Crystal & Space group & Theory & Result \\
\hline
Ba₂AuO₂Cl & R-3m, rhombohedral & PBEsol & calculated band gap 2.25 eV \\
InGa2AlAs4 & I-42m & HSE06 & volume 24.2 Å³/atom \\
Cd₄Hg₂S₃Se₃ & Cm, monoclinic & PBEsol & elastic Debye temperature 178.9 K; hole mass (harmonic mean over directions) 0.132 m_e \\
CaAs₂O₆ & P-31m, trigonal & LDA & formation energy -2.13 eV/atom \\